Rb2LiAlH6 (110) in No. 225, 8.4 Å thick by r2SCAN -> ionization potential 4.47 eV